Computed values

Calculations on 2H-silicon carbide (wurtzite starting geometry) with GGA-PBEsol yield a ΔE relative to P3m1 of 2.99 meV per atom.